Simulation summary

At the DFT (r2SCAN) level, Cd_i in Pb2ZrTiO6 in P4mm (remark: may include the filling of a band) shows a binding energy of a single interstitial Cd atom of -4.75 eV.
According to DFT (r2SCAN), the (100) surface of MoZn7 in Fm-3m has a surface energy of 1.2 J m⁻².
According to DFT (PBEsol), the (101) facet of perovskite CaNbO3 has a surface energy of 1.3 J m⁻².
At the DFT (PBEsol) level, the (213) facet of PbSe2 in I4/mcm shows a surface energy of 0.3 J m⁻².
At the DFT (r2SCAN) level, the (321) facet of ZrMo2Al4 in I4/mmm shows an electron work function of 4.1 eV.
According to DFT (PBEsol), the (111) facet of Pt3Ge2 in Cmcm has a surface energy of 1.3 J m⁻².
At the DFT (LDA) level, Ti2TaC2 in C2/c shows a heat of formation of -0.8 eV/atom.
According to DFT (r2SCAN), Sr4Al6O12Te sodalite has a shear modulus G of 39 GPa and an E-modulus of 101 GPa.
At the a search for hops corrected in HSE06 (with a learned potential, which alone relaxed some or all structures) level, Ca4Al6O13 in I-43m (ion: Cu, by: interstitial, directions: 1) shows a HSE06-calculated migration energy Em of Cu_i along the easiest route of 1.54 eV.
At the DFT (r2SCAN) level, the (102) facet of chalcopyrite LiInTe2 in I-42d shows a surface energy of 0.4 J m⁻².
According to DFT (LDA), Ir3Si2 in P-3m1 has a heat of formation of -0.7 eV/atom.
At the optB86b-vdW level, Ca2CdP2 in Cmc2_1 shows a heat of formation of -1.0 eV/atom.